Computed values

Crystal	Case	Method	Remark	Result
amorphous Si₃₆N₂₂C₂₈H₅₄ (SiCN:H, [H] = 39 at.%)	reaction Si-N + H2 → Si-H + H-N of one molecule with one Si-N bond, one representative bond, d(Si–N) = 1.73 Å, attacked Si bound to 2 N + 2 C, leaving N to 1 H + 2 Si, angles to the bond at N = 121°, 123°	r2SCAN+rVV10	the glass is a bond-switching model	ΔZPE of the pre-reaction complex (vs. free molecule + bare glass) 0.07 eV; zero-point energy correction to the transition-state energy relative to the free gas and the empty glass 0.13 eV; zero-point vibrational energy correction to the reaction energy (isolated molecule and bare glass as reactants) 0.26 eV
Si₃₂P₄O₇₄ model of phosphosilicate glass with one phosphorus atom per eight silicon atoms	reaction P-O + NH3 → P-NH2 + H-O of one molecule with one P-O bond, single 1.58 Å bond picked for low TS energy, attacked P 4-fold coordinated by O, leaving O 2-fold coordinated by P, bond angle at that O 132°	r2SCAN+rVV10	the glass is a bond-switching model; other bonds change too	ΔZPE of the pre-reaction complex (vs. free molecule + bare glass) 0.18 eV
Si₂₇C₁₈O₄₅H₅₄ model of organosilicate glass (SiCOH) with a methyl-to-silicon ratio of 2:3	reaction Si-CH3 + HCl → Si-Cl + CH4 of one molecule with one Si-CH3 bond, scission of one 1.83 Å bond chosen for its low-lying transition state, with 3 O and 1 C around the attacked silicon and 3 H and 1 Si around the leaving carbon, whose other bonds lie 111°, 111° and 111° from it	r2SCAN+rVV10	the glass is a bond-switching model	ΔZPE of the pre-reaction complex (vs. free molecule + bare glass) 0.06 eV; zero-point energy correction to the transition-state energy relative to the free gas and the empty glass 0.07 eV; zero-point contribution to the reaction energy (referenced to the isolated molecule and the empty glass, by-product in the gas phase) 0.09 eV
hydrogenated silicon nitride glass (SiN:H, H atomic fraction 20%) represented by Si₄₄N₆₂H₂₆	reaction Si-N + CH3OH → Si-OCH3 + H-N of one molecule with one Si-N bond, one site selected as typical, initial bond length 1.74 Å, attacked Si linked to 1 H and 3 N, leaving-group N to 3 Si at 111° and 126° to the bond being broken	r2SCAN+rVV10	the glass is a bond-switching model	ΔZPE of the pre-reaction complex (vs. free molecule + bare glass) 0.15 eV